DFT results

hybrid DFT (HSE06) run on monoclinic titanium trisulfide [P21/m, no. 11], Pt_S (site 1 of 3), 1 out of 24 finished: theoretical width of the largest electronic gap close to EF = 1.218 eV, theoretical occupied-unoccupied gap = 1.218 eV [experimental value: undoped TiS3 (P21/m): band gap = 1.3 eV]
DFT (r2SCAN) run on trigonal Hf3Zr3NiSb2 [P31m, no. 157] finished: cell length a = 7.712 angstrom, c-axis length = 3.656 angstrom